BaPb2Nb2O8 [R3m] was studied in sX-LDA (remark: doubtful: it includes the strain energy of another functional's geometry), where its energy of mixing from Ba3Nb2O8 and Pb3Nb2O8 in the R-3m structure equals 0.698 meV/atom.
Within sX-LDA, Nb<sub>2</sub>PbBa<sub>2</sub>O<sub>8</sub> [R-3m] (remark: doubtful: it includes the strain energy of another functional's geometry) is found to have an energy of mixing from Ba3Nb2O8 and Pb3Nb2O8 in the R-3m structure of 17.72 meV/atom.